DFT results

Compound, Symmetry, Case, Functional, Remark, Result
Ba3SrNb2O9, P-3m1, "Sc substituting for Ba (12-fold site), 1 in 9", PBEsol, "doubtful: the moment doesn't fit the electron count, so bands are partly filled on this k-mesh", cell spin magnetic moment 0.778 μB; highest spin moment of any atom 0.057 μB
Co₂Pt₆Ni, "Fmmm, no. 69", -, r²SCAN, -, atomic volume 14.0 Å3/atom
Al₃B₂As₅(100), "I-4m2, no. 119", film thickness 5.6 Å, PET-MAD-S 1.6 (machine-learned potential), -, surface formation energy 0.92 J/m²
RuIn₂, "P4/mmm, no. 123", "Ag atom occupying an In lattice site, on 1 of 16 sublattice sites", r²SCAN, -, D(E) averaged from about 0.4 eV below to about 0.4 eV above EF 0.461 states/eV per atom
ordered Ag₂HgSi₀.₅Ge₀.₅STe₃, "Cm, no. 8", -, r²SCAN, -, conduction-band effective mass 0.10 m_0
BaMgZn₂Ga₂(11-20), "P-3m1, no. 164", film thickness 4.4 Å, SevenNet-0 (machine-learned potential), -, surface formation energy 0.58 J/m²
B35 iron monogermanide(10-11), -, film thickness 4.8 Å, PBEsol+SOC, -, surface formation energy 1.72 J/m²
ordered Sc₃AsTe₁.₅Se₀.₅, "C2/m, no. 12", "neutral Sc-site vacancy (next to 1 As, 2 Se and 3 Te), simulation box of 36 atoms", PBEsol, -, D(E) averaged from about 0.4 eV below to about 0.4 eV above EF 0.446 states/eV per atom
YPtAu2, I-4m2, "neutral Au vacancy (site 2 of 2), 36-atom cell", SOGGA, -, D(E) averaged from about 0.4 eV below to about 0.4 eV above EF 0.349 states/eV per atom
Hf3ZrC2, R-3m, "V substituting for Hf, 1 in 12", r²SCAN, -, D(E) averaged from about 0.4 eV below to about 0.4 eV above EF 0.541 states/eV per atom
La₂VIr₄Si₃, "P-4m2, no. 115", "Ge atom occupying a Si lattice site (5-fold site), on 1 of 9 sublattice sites", vdW-DF2, doubtful, cell spin magnetic moment 1.755 μB
Y₃Ag₃Si₂Ge, "P31m, no. 157", "Sb atom occupying a Si lattice site, on 1 of 6 sublattice sites", LDA, -, D(E) averaged from about 0.4 eV below to about 0.4 eV above EF 0.248 states/eV per atom
CaYPd₆, "P-6m2, no. 187", "neutral Ca on the Y site, simulation box of 48 atoms", r²SCAN, -, D(E) averaged from about 0.4 eV below to about 0.4 eV above EF 0.653 states/eV per atom
V5CoPt4, P4/mmm, "(110) surface, 5.6 Å film", PBEsol, -, vacuum work function 4.80 eV
Cs2TlCl5, I4mm, "neutral Cs vacancy, 32-atom cell", BEEF-vdW, -, cell spin magnetic moment 0.999 μB; highest spin moment of any atom 0.057 μB
Au₃Cu₂In(010), "Cmmm, no. 65", film thickness 19.4 Å, MACE-MPA-0 (machine-learned potential), -, surface formation energy 0.66 J/m²
Pt₃S₂Se₂Te₂, "Cm, no. 8", "neutral S self-interstitial, 36-atom supercell, elemental reference states", rVV10, doubtful: it relaxed to a cell whose proportions differ from the given one's by over 8%, formation energy 1.39 eV
Th4PNAs2O2, Pm, -, HSE06, doubtful, hole eff. mass (directional harmonic avg.) 0.751 m_0
CuMnSeTe, Cm, "neutral Cu-on-Mn antisite, 32-atom cell, from the pure elements", PET-OMat-S (machine-learned potential), -, formation energy 0.39 eV
NiC₄N₂H₈O₄, "C2/m, no. 12", "F atom occupying an O lattice site, on 1 of 8 sublattice sites", HSE06, doubtful, calculated max. energy gap near EF 2.208 eV
MgRuAs, P4/nmm, "Co substituting for Ru, 1 in 8", r²SCAN, -, substitution energy E_sub 0.54 eV
Mg₂Ni₃P(10-10), "P6₃/mmc, no. 194", film thickness 12.7 Å, r²SCAN, -, surface formation energy 1.64 J/m²
α-neodymium metaborate(100), -, film thickness 7.9 Å, PBEsol, -, electron affinity χ 4.82 eV
YScCTe(11-20), "P6₃mc, no. 186", film thickness 7.3 Å, PBEsol, -, electron affinity χ 3.21 eV